Computed values

Nb15In (Pm-3m, No. 221), neutral antisite In on the Nb sublattice (In_Nb) (site 2 of 4), 32-atom supercell, In-rich conditions by HSE06 (remark: doubtful: it includes the strain energy of another functional's geometry) -> formation energy -0.3 eV
AgCuIn2Se2Te2 (C2, No. 5), neutral Te-site vacancy (V_Te), 32 atoms per supercell, pure elements as reference by vdW-DF-C09 (remark: doubtful: it includes the strain energy of another functional's geometry) -> formation energy 1.7 eV
BaSbAs2 (C2/m, No. 12), neutral interstitial C (C_i), 32 atoms per supercell, pure elements as reference by r2SCAN -> formation energy 3.1 eV
Y2NiZn7 (P-4m2), neutral Zn vacancy (site 5 of 5), 30-atom cell, from the pure elements by r2SCAN+rVV10 -> formation energy 1.0 eV
Sc3InAl2N6 (C2/m, No. 12), neutral Al-site vacancy (V_Al), 36 atoms per supercell, pure elements as reference by r2SCAN+D3(BJ) -> formation energy 8.3 eV
Ca2CoIn8 (P4/mmm, No. 123), neutral Ca-site vacancy (V_Ca), 33 atoms per supercell, pure elements as reference by r2SCAN -> formation energy 1.9 eV
PdNi3Se6 (R3, No. 146), neutral Ni-site vacancy (V_Ni) (site 2 of 3), 30 atoms per supercell, pure elements as reference by LDA (remark: doubtful: it includes the strain energy of another functional's geometry) -> formation energy 1.6 eV
Ir2Co2PtAl5 (C2/m, No. 12), neutral antisite Pt on the Ir sublattice (Pt_Ir), 30 atoms per supercell, pure elements as reference by rMS-RPBEl (remark: doubtful: it includes the strain energy of another functional's geometry) -> formation energy -0.1 eV
SnCo3Ge2 (P6/mmm, No. 191), neutral Ge-site vacancy (V_Ge), 36 atoms per supercell, pure elements as reference by r2SCAN -> formation energy 2.8 eV
CaCu6As2 (P4/mmm, No. 123), neutral As-site vacancy (V_As), 36 atoms per supercell, pure elements as reference by r2SCAN -> formation energy 1.3 eV
LaRh3Ga2 (P6/mmm, No. 191), neutral Ga-site vacancy (V_Ga), 36 atoms per supercell, pure elements as reference by PET-OMAD-S (machine-learned potential) -> formation energy 2.7 eV
CaY2HfP4 (P2/m, No. 10), neutral Ca-site vacancy (V_Ca), 32 atoms per supercell, pure elements as reference by SevenNet-0 (machine-learned potential) -> formation energy 4.2 eV